Calculated properties

Crystal & Case & Theory & Remark & Result \\
\hline
a shorted capacitor of polar (Pca21) Hf0.5Zr0.5O2 (111) between Rh(111) electrodes & 6 cation planes thick, ordered alloy, fcc Rh strained to fit the film, abrupt single-domain model, polarization counted from cubic fluorite, polarized from bottom to top, with one O vacancy just under cation plane 2 from the bottom (by its place in the cubic fluorite), on a site that is fourfold in the bulk, one per 45 Å², neutral cell & r2SCAN+rVV10 & not checked against measurements; the defect is spread over several sites & E_f(vacancy) (vs. O2 at 0 K, uncorrected) 4.97 eV; excess Bader electron count due to the defect, summed over the bottom electrode's own atoms 0.77; electron donation from the defect to the top electrode (TE) atoms by Bader partitioning 0.04 \\
a shorted capacitor of polar (Pca21) Hf0.5Zr0.5O2 (111) between Ru(0001) electrodes & 6 cation planes thick, ordered alloy, hcp Ru strained to fit the film, abrupt single-domain model, polarization counted from cubic fluorite, polarized from bottom to top, with one O vacancy in the outermost layer at the bottom interface, one per 45 Å², neutral cell & PBEsol on r2SCAN+rVV10 geometries & not checked against measurements & E_f(vacancy) (vs. O2 at 0 K, uncorrected) 3.50 eV \\
short-circuited Mo(110)/Hf0.5Zr0.5O2(001)/Mo(110) capacitor with a polar Pca2_1 film & 8 cation planes thick, ordered alloy, bcc Mo strained to fit the film, abrupt single-domain model, polarization counted from cubic fluorite, polarized from bottom to top, with one O vacancy between cation planes 2 and 3 from the bottom, on a site that is threefold in the bulk, one per 79 Å², neutral cell & r2SCAN+rVV10 & not checked against measurements & E_f(vacancy) (vs. O2 at 0 K, uncorrected) 6.60 eV; excess Bader electron count due to the defect, summed over the bottom electrode's own atoms 0.36; electron donation from the defect to the top electrode (TE) atoms by Bader partitioning 0.08 \\